Formula  Symmetry  System  Functional  E_vac − E_CBM [eV]
zinc metasilicate (ZnSiO3)  C2/m  (100) facet, slab thickness = 17.8 Å  PBE  4.95
CuPt-ordered InP0.5As0.5  -  (11-20) facet, slab thickness = 6.3 Å  HSE06@PBE  4.37
ordered ZnS0.5Se0.5  P3m1  (11-20) facet, slab thickness = 5.9 Å  PBE  3.61
ordered Ge0.5Si0.5O2  I41md  (110) facet, slab thickness = 4.3 Å  HSE06@PBE  5.16
orthorhombic zinc monoantimonide  -  (010) facet, slab thickness = 11.5 Å  PBEsol  4.06
Hf3ZrSSe7  Cm  two-dimensional (2D) nanosheet, 2 layers thick  PBE+D3(BJ)  5.14
In3Ga2As3Sb2  R3m  (11-20) facet, slab thickness = 6.6 Å  SCAN  4.45
Mg2ZnO3  I4/mmm  (001) facet, slab thickness = 19.0 Å  PBE  2.21